With r2SCAN, we obtain for C diffusion along the coincidence interface of Rh(111) with bcc Ta(110) (near-coincidence match 6:5, rotated through 19.5°, Ta layer strained in plane by -0.4% and -2.4%) (remark: this method missed its lab check; an idealized interface; the defect probably lies lower away from the interface) a relative energy of interstitial C, referenced to the most stable C state there of 0.00 eV.
Calculations on Ga at an Ti site in a-Ti42Si8N50 (averaged over the different sites) with r2SCAN (remark: a learned potential made the glass) yield a Bader charge of Ga of 1.41 e, an atoms-in-molecules (AIM) volume of Ga of 10.2 Å³, an on-site magnetic moment of Ga of 0 μ_B and a d_min(Ga–X), X = any neighbouring atom of 1.91 angstrom.
Calculations on an O atom (bonded to 2 In and 1 Ga at 1.87 to 2.10 Å) (the lower in coupling of 2 such) in amorphous indium-gallium oxide (2:1 In:Ga) (pristine, quenched model 6) with HSE06 on r²SCAN geometries (remark: such values missed their lab check; a learned potential made the glass) yield an electric quadrupole coupling constant C_Q of the O-17 nucleus of 4.72 MHz.
With rev-vdW-DF2, we obtain for the band of the C-H stretch of CH bonded to two C and Ru (5 modes per cell) at the reacting site before the step O-Ru(C5H5)(CO)2* + H2O → O-Ru(OH)(CO)2* + CpH (earlier: RuCpEt(CO)2 binds at O-H and loses Et as C2H6) on α-cristobalite SiO2(101) with a single-silanol density of 4.9 nm⁻² (1.6 nm² per periodic cell) (remark: not checked against measurements) an out-of-plane IR intensity per cell of 7.0 km/mol.
With DD-r²SCAN, we obtain for Au at a substitutional site in carbon (C) in Fd-3m (overall spin moment 1 μB when the defect charge is +2, 2 μB when it is +1) (remark: the spin is unsure) a total mass-weighted distortion ΔQ (+2/+1) of 1.39 amu^½ Å and a ΔR_max between charge states +2 and +1 of 0.09 angstrom.
Calculations on a bilayer of WSSe (S-W-Se from the bottom) on WSSe (Se-W-S from the bottom) sliding from AbA BcB to AbA CaC stacking (at -2% biaxial strain, sites lettered from the bottom, anions in capitals) with optB86b-vdW (remark: the same calculation in r2SCAN+rVV10 missed its lab check; sensitive to the choice of valence shells) yield a width of a shear stacking boundary according to the Frenkel-Kontorova model of 4.48 nm.
With optB88-vdW//rev-vdW-DF2, we obtain for CHCOH/RuAl(110) with mixed Al/Ru termination (remark: the same calculation in rev-vdW-DF2 missed its lab check) an adsorption energy, with more negative values meaning stronger binding of -3.29 eV and a formation energy relative to CH4(g), H2O(g) and H2(g) of 2.14 eV.
Calculations on an O atom (bonded to 1 In, 1 Ga and 1 Zn; 3.40 Å from the defect) at two interstitial H from a split H2 (charge 0; as one H on metal and a hydroxyl; the metals nearest to either H are In at 1.7 Å, Zn at 2.4 Å, Zn at 2.4 Å, In at 2.8 Å and Zn at 3.4 Å) in amorphous InGaZnO4 of low density (4.75 g/cm³) with HSE06 on r²SCAN geometries (remark: such values missed their lab check; a learned potential made the glass; the structure isn't a minimum in HSE06) yield an electric quadrupole coupling constant C_Q of the O-17 nucleus of 4.49 MHz.
With HISS, we obtain for an O self-interstitial in m-zirconia (overall spin moment 1 μB when the defect charge is +1, 0 μB when it is 0) (remark: one charge is never the lowest (negative U); the host also self-traps holes; such values missed their lab check) a vertical valence-band-to-defect transition energy, initial charge +1 of 3.30 eV.
Calculations on the reaction N-H* + AlH3(NEtMe2) → N-AlH2(NEtMe2)* + H2 (first ligand exchange) on (0001) surface of β-Si3N4 covered with NH2 (6.0 nm⁻²) and NH (6.0 nm⁻²) (A_cell = 1.50 nm²) with transition-state theory on HSE06-D3(BJ)//r²SCAN+rVV10 with a ωB97M-V cluster correction (remark: r2SCAN+rVV10 missed its lab check on barriers) yield a decadic logarithm of the unimolecular rate constant (s⁻¹) for reaction of the adsorbed complex at 100 °C of -1.1, a decadic logarithm of the unimolecular rate constant (s⁻¹) for reaction of the adsorbed complex at 200 °C of 1.9, a decadic logarithm of the unimolecular rate constant (s⁻¹) for reaction of the adsorbed complex at 300 °C of 3.8 and a decadic logarithm of the unimolecular rate constant (s⁻¹) for reaction of the adsorbed complex at 400 °C of 5.2.
With harmonic transition-state theory on r²SCAN+rVV10//rev-vdW-DF2, we obtain for Cl–H bond cleavage in adsorbed HCl on Rh(100), leaving Cl* and H* (remark: the same calculation in rev-vdW-DF2 missed its lab check on barriers; no saddle, as the path falls straight to the products; a reactant or product has no intact minimum) a log10 kb (s⁻¹ per site, unit coverages) at 300 °C of -3.7.
Calculations on solid Nd(C2H12B2N)3(thf) (C2H12B2N has SMILES [BH3-][N+]([BH3-])(C)C) (molecular crystal, space group Pca21, 8 formula units per primitive cell, an ordered model of a disordered crystal) with rev-vdW-DF2 yield a dens. of 1.271 g cm⁻³, a shortest lattice parameter of 10.308 angstrom, a second-smallest lattice parameter, median(a, b, c) of 20.360 angstrom and a longest unit-cell edge of 21.502 angstrom.
With RPBE//r²SCAN+rVV10, we obtain for the reaction Sb(CH3)3(g) → Sb(CH3)2* + CH3* (dissociative adsorption) at the two atoms of one dimer (bare As and bare As) on clean GaAs(001)(2×4)-β2 (top-dimer site, 2.55 nm² simulation cell) (remark: r2SCAN+rVV10 missed its lab check on barriers; a higher saddle may lie on the way; the adsorbed state is at another site) an activation barrier relative to the adsorbed state of 2.86 eV.
With HSE06 on r²SCAN geometries, we obtain for an O atom (bonded to 4 Zn; 3.32 Å from the defect) at interstitial H (charge -1; as H on metal; nearest metals Zn at 1.6 Å, Zn at 1.7 Å, Zn at 2.7 Å, Zn at 2.9 Å and Zn at 3.0 Å) in amorphous gallium-zinc oxide (1:5 Ga:Zn) (remark: such values missed their lab check; a learned potential made the glass; usually not the lowest form at this charge; includes a lasting rearrangement of the glass; the sign means little, as η is near 1) an electric quadrupole coupling constant C_Q of the O-17 nucleus of 2.68 MHz.
Calculations on an O atom (bonded to 2 Ga and 1 Zn; 4.00 Å from the defect) at interstitial H (charge -1; as a hydroxyl; nearest metals Zn at 2.4 Å, Ga at 2.4 Å, Zn at 2.4 Å, Zn at 2.6 Å and Ga at 3.2 Å) in amorphous Ga-Zn oxide (Ga:Zn = 1:1) with LAK on r²SCAN geometries (remark: such values missed their lab check; a learned potential made the glass; metals trap two of the electrons; includes a lasting rearrangement of the glass) yield an electric quadrupole coupling constant C_Q of the O-17 nucleus of 5.34 MHz.
With HISS, we obtain for nitrogen vacancy near the Si3N4/GaN(1-100) interface (molecular N2 reference state, Fermi level at Ev of GaN, site bonded to 3 Si lying 3.5 Å into amorphous Si3N4 from interface 2) (remark: one site in one model; not checked against measurements) a formation energy (q = +1) of 1.19 eV and a formation energy (q = 0) of 5.25 eV.
With r2SCAN, we obtain for B diffusing interstitially in zirconium disilicide (ZrSi2) in Cmcm (equilibrium configuration B replacing Si (host Si ejected), highest transition state on the [001] path, 2-fold Si coordination, Si sublattice displaced off ideal sites) a shortest B-Si interatomic distance of 1.90 angstrom, a distance from B to the nearest ideal Si lattice site (vacant) of 1.19 angstrom and a site-to-site distance d for the B jump of 2.04 angstrom.
Calculations on an O atom (bonded to 2 In and 1 Zn; 3.37 Å from the defect) at an O vacancy with one H 3.7 Å away (charge -1; as H on metal; the missing O was bonded to 1 In and 2 Zn; the metals nearest to the vacant site are Zn at 1.7 Å, In at 1.8 Å, Zn at 1.8 Å, Zn at 3.0 Å and In at 3.4 Å) in amorphous indium-zinc oxide (2:1 In:Zn) with LAK on r²SCAN geometries (remark: such values missed their lab check; a learned potential made the glass; it may ionize in a larger cell; metals trap two of the electrons, and in HSE06 such forms are almost never as stable as charge +1) yield an electric quadrupole coupling constant C_Q of the O-17 nucleus of 1.98 MHz.
Calculations on an O atom (bonded to 2 H, and to Cu of the surface) of intact adsorbed H2O on bare (100)-oriented copper surface (0.99 nm⁻² coverage) with RPBE ΔSCF on r²SCAN+rVV10 geometries yield an O 1s core-level binding energy relative to EF (calibrated against one experimental peak) of 533.28 eV.
Calculations on the reaction SiH3* → SiH2* + H* (further dissociation; following SiH3(NiPr2) → SiH3* + NiPr2*; the grafted Si is bonded to one O of the surface) on bare α-Al2O3(0001) (1.37 nm² cell) with rev-vdW-DF2//r²SCAN+rVV10 (remark: not checked against measurements) yield a barrier height of 0.26 eV and a reverse barrier of 0.74 eV.
Calculations on a single O atom adsorbed on W(100) with transition-state theory on r²SCAN+rVV10 (remark: this method missed its lab check on barriers; the slab's magnetism may be an artefact) yield a hopping rate per path in the easiest direction at 25 °C of 2.3 s⁻¹, a hopping rate per path in the easiest direction at 100 °C of 850 s⁻¹, a hopping rate per path in the easiest direction at 250 °C of 730000 s⁻¹ and a hopping rate per path in the easiest direction at 400 °C of 3e+07 s⁻¹.
With r2SCAN, we obtain for the recoil ejection of SiI from the surface of I-modified (100) Si (2×1 reconstruction, starting termination of one H per dimer atom, 5.1 I-for-H substitutions per nm²) (T = 0 K, supercell area 1.18 nm², outward normal recoil of the whole SiI species, with its Si atom 2.35 Å deeper than the topmost atom and 3 Si–Si bonds to the surface) a mean d_Si-Si to the surface prior to the kick of 2.38 angstrom, a r(Si–I) within the group, before the kick of 2.45 angstrom and a pre-recoil total Bader charge of the fragment of 0.01 e.
Calculations on an O atom (neighbours In at 2.11 Å (which has 6 O), In at 2.13 Å (6 O), In at 2.20 Å (5 O), In at 2.35 Å (6 O); 2.3 Å from the defect) at an O vacancy (charge +2; the missing O was bonded to 4 In; nearest metals In at 2.1 Å, In at 2.3 Å, In at 2.6 Å, In at 2.7 Å and In at 3.3 Å) in In2O3 in the amorphous state with HSE06 on r²SCAN geometries (remark: such values missed their lab check; a learned potential made the glass) yield an electric quadrupole coupling constant C_Q of the O-17 nucleus of 0.81 MHz and an electric field gradient asymmetry parameter of 0.28.
Calculations on Ge-doped ZnO (P63mc, 2.78% of Zn sites substituted, 1.2×10²¹ cm⁻³) (neutral dopants in a periodic supercell, lattice constants fixed at the undoped r2SCAN values, 3m site symmetry, without SOC) with r2SCAN (remark: the same calculation in HSE06 missed its lab check; another form is close in energy, and other methods may prefer it) yield an electron conductivity effective mass of 0.574 m_0 and an unscreened free-carrier plasma energy of 2.38 eV.
Calculations on a free-standing 1.17 nm thick (101) film of Ta2Si in I4/mcm (18 atomic layers, both faces Ta-terminated and cut 0.34 Å above the next Si layer, 300 K, current along [1-1-1]) with r2SCAN (remark: not checked against measurements) yield a ballistic electrical conductance per unit transverse length of 4.63 G₀/nm, a ballistic conductance normalised to cross-sectional area of 0.306 ×10¹⁵ S/m², a ratio of ballistic conductance per cross-sectional area to that of the bulk of 0.669 and a σ/σ_bulk in the constant relaxation time approximation with τ = τ_bulk of 0.307.
With r2SCAN, we obtain for Ca incorporated on the Mg sublattice in normal spinel magnesium aluminate a N_unpaired (q = +1) of 1 and a N_unpaired (q = 0) of 0.0.
With r²SCAN-D4//ωB97X-D3(BJ), we obtain for the gas-phase abstraction Ir(Me-amd)(CO)2 + OH → Ir(CH3NC(CH2)NCH3)(CO)2 + H2O (Me-amd: N,N'-dimethylacetamidinate) (remark: the same calculation in ωB97M-V missed its lab check on activation energies) an activation enthalpy ΔH‡ at 298 K for the doublet pathway from isolated reactants of -48.7 kJ/mol.
With HSE06//r²SCAN+rVV10, we obtain for the reaction O(surface) + 2 HCl(g) → 2 Cl(surface) + H2O(g) on initially clean monoclinic WO3(001) with 5.5 O per nm² each replaced by 2 Cl (1.08 nm² slab cell) (remark: not checked against measurements; a rebuilt layer, which a real surface needn't reach) a mean energy of reaction for building up this coverage from zero of 0.24 eV and a mean energy of reaction for raising the coverage from 3.7 per nm² to this value of 1.15 eV.
With PBE0-D3(BJ)//ωB97X-D3(BJ), we obtain for the exit-channel complex of the gas-phase Mo(C2H5)Cl3 + Zn(C2H5)2 → Mo(C2H5)2Cl2 + Zn(C2H5)Cl ligand exchange (S = 1) (remark: not checked against measurements) an enthalpy minus the summed enthalpies of the isolated reactants, all at 298 K of -118.8 kJ/mol.
With r²SCAN+rVV10, we obtain for the band of the bend of NH bonded to two Hf and Mo (the higher in wavenumber of 2 such; one mode per cell) at the reacting site after the step N-H* + MoO2Cl2 → N-MoO2Cl* + HCl on aminated monoclinic HfO2(001) with 3.8 bridging NH2 and 3.8 bridging OH per square nanometre (1.1 nm² per periodic cell) (remark: such values missed their lab check in r2SCAN+rVV10; the product may have lower forms) a harmonic frequency ω of 869 cm-1.
With HSE06 on r²SCAN geometries, we obtain for an O atom (bonded to 2 Ga and 1 Zn; 3.07 Å from the defect) at an O vacancy (charge 0; the missing O was bonded to 2 Ga and 1 Zn; nearest metals Ga at 1.6 Å, Ga at 1.7 Å, Zn at 2.6 Å, Ga at 3.0 Å and Ga at 3.3 Å) in amorphous gallium-zinc oxide (5:1 Ga:Zn) (remark: such values missed their lab check; a learned potential made the glass) an electric quadrupole coupling constant C_Q of the O-17 nucleus of 6.55 MHz.
Calculations on the scission of the B–O bond in the borosilicate glass model cluster B(OH)2-OSi(OH)3 by aqueous OH⁻ (with 2 extra explicit water molecules and 1 M etchant, via an associative route) with DLPNO-CCSD(T)/CBS//B3LYP-D4 plus ωB97M-V/SMD solvation (remark: this method missed its lab check; in ωB97M-V/SMD it lies below a neighboring minimum, so is no barrier from that side) yield a relative Gibbs energy of TS2 (2 H transfers, 25 °C, separated reactants = 0) of 10.2 kJ/mol.